Calculated properties

Q: What does r²SCAN give for Ti₅Co₄Nb (P4/mmm)?
A: The formation enthalpy is -0.33 eV per atom.